First-principles data

[LAK] MnFePd3Ni3 in P4mm: magnetic moment per atom = 1.29 μ_B/atom
[r2SCAN meta-GGA] MnCo4Al5 in P4/mmm (remark: doubtful): magnetic moment per atom = 0.19 μ_B/atom